Calculated properties

r²SCAN predicts that Li substituting for Pd in Mg3PtPd2 (P4/mmm) (12.5% Li) has a unit cell dimension a of 3.055 Å, a c of 10.11 Å, a mean distance between the dopant and its 12 nearest neighbours of 2.880 Å and a lattice volume change on a per-atom basis of 0.992 %.
HSE gives CdSiP2 (I-42d) a unit cell dimension a of 5.691 Å, a c of 10.48 Å, a mass per unit volume of 3.963 g/cm^3, a mean NN distance of 2.331 Å and a mean nearest-neighbour (NN) distance of silicon for a coordination number of 4 of 2.251 Å. Experiment gives it a = 5.678, c = 10.431 Å (chalcopyrite, 298 K) and a density of 4 g/cm³ (chalcopyrite).
GGA-PBEsol predicts that a (10-10) thin film of Sr6Pt2Pd (about 13 Å thick (on the ordered crystal's own axes)) has a unit cell dimension a of 7.023 Å, a unit cell dimension b of 7.324 Å, a mean NN distance of 2.932 Å and a thickness d from the bottommost to the topmost atom of 10.47 Å.
r²SCAN predicts that a F atom occupying an O lattice site (next to 3 Sc) in BaSc2O4 (Cmcm) (1 in 24) has a unit cell dimension a of 3.263 Å, a unit cell dimension b of 10.64 Å, a c of 10.90 Å, a mean distance between the dopant and its 3 nearest neighbours of 2.281 Å and a lattice volume change on a per-atom basis of 0.170 %.
r²SCAN gives Li substituting for Pt in Cs3PtH5 (P4/mbm) (1 in 4) a unit cell dimension a of 8.144 Å, a c of 6.358 Å, a mean distance between the dopant and its 4 nearest neighbours of 1.801 Å and a lattice volume change on a per-atom basis of 1.663 %.
r²SCAN+rVV10 gives Br substituting for S (site 2 of 5) in TaW3S5Te3 (Pm) (1 in 10) a unit cell dimension a of 5.751 Å, a unit cell dimension b of 3.337 Å, a c of 13.52 Å, a mean distance between the dopant and its 3 nearest neighbours of 2.631 Å and a lattice volume change on a per-atom basis of 1.768 %.
r²SCAN gives a B atom occupying a N lattice site (site 2 of 5) in ordered Hf0.6Zr0.2Ti0.2N (R3m) (1 in 20) a unit cell dimension a of 3.188 Å, a c of 38.89 Å, a mean distance between the dopant and its 6 nearest neighbours of 2.272 Å and a lattice volume change on a per-atom basis of 0.922 %.
r²SCAN gives a Be atom occupying a Fe lattice site in alpha-FeSi2 (1 in 8) a unit cell dimension a of 2.670 Å, a c of 5.136 Å, a mean distance between the dopant and its 8 nearest neighbours of 2.363 Å and a lattice volume change on a per-atom basis of -0.200 %.